Simulation summary

| crystal | space group | system | method | remark | result |
|---|---|---|---|---|---|
| In₄PdZn | No. 123 | Sn substituting for In, substituted fraction x = 1/16 | r2SCAN | - | unit cell dimension a 4.548 Å; unit-cell parameter c 6.508 Å; doped-site bond distance d_avg, averaged over the 10 nearest neighbours 3.066 Å; lattice volume change on a per-atom basis 0.314 % |
| FNbO₃Rb₂ | - | thin (100)-oriented layer, approx. thickness 10 Å, K instead of the outermost Rb | optB88-vdW | - | E_vac − E_CBM 3.68 eV |
| Al₄Cr | No. 87 | (101) face, 12.1 Å slab | HISS | - | calculated bandgap energy 0.00 eV |
| O₃RuY | No. 62 | (100) face, 5.8 Å slab | PBEsol | doubtful | specific surface energy 1.57 J m-2 |
| RuIr2NiAl4 | P4mm | neutral Ru-on-Ir antisite (14-fold site), 32-atom cell | r2SCAN | - | mean radial displacement of the defect's first coordination shell (positive outward) -0.017 Å; largest displacement of a host atom 0.042 Å |
| Zr3Ti2S10 | C2/m | sheet, 1 layer | rVV10 | - | mean nearest-neighbor separation 2.497 Å; vertical distance between the top and bottom atoms 3.010 Å; unit cell dimension a 3.614 Å; b 15.68 Å |
| Au₄Pd₃Y | No. 71 | (100) face, 4.0 Å slab | PET-OMat-S (machine-learned potential) | - | specific surface energy 1.16 J m-2 |
| In₂Se₃Zr | No. 11 | 2D sheet, 1L | rVV10 | - | formation enthalpy -0.75 eV atom⁻¹ |